| formula | symmetry | method | remark | formation energy per atom [eV atom⁻¹] |
|---|---|---|---|---|
| monoclinic Ti4Ta2NbMoC8 | Pm | LDA | doubtful: it includes the strain energy of another functional's geometry | -0.72 |
| triclinic Rb4B4Se5S7 | P1 | PET-MAD-S 1.6+D3(BJ) (machine-learned potential) | - | -0.85 |
| monoclinic YScInN3 | C2/m | PET-OMat-S+D3(BJ) (machine-learned potential) | - | -1.26 |
| CaSn3Se4 | Pm-3m | PBEsol | - | -0.85 |